Calculated properties

Within PET-OMat-S (machine-learned potential), Al7P6Sb (#160) is found to have a modulus of rigidity (Hill average) of 42.28 GPa, a modulus of elasticity (Hill average) of 106.8 GPa, an elastic constant C11 of 134.8 GPa, an elastic constant C12 of 47.33 GPa, an elastic constant C13 of 38.80 GPa and an elastic constant C33 of 155.1 GPa.